First-principles data

Compound; Case; Method; Sc z-coordinate relative to the top atoms of the clean slab (positive towards vacuum) [Å]; Shift of Sc from its lattice site [Å]; Distance from the scandium atom to its nearest rhodium neighbor [Å]; Distance from the scandium atom to its nearest silicon neighbor [Å]; Partial charge on Sc from Bader analysis [e]; Greatest distance moved by a host atom [Å]
Sc substituting for one Si atom at a depth of 4.2 Å in Si-terminated RhSi(011) (MnP structure); b < a < c setting; rev-vdW-DF2; -4.20; 0.15; 2.53; 2.80; 1.41; 0.34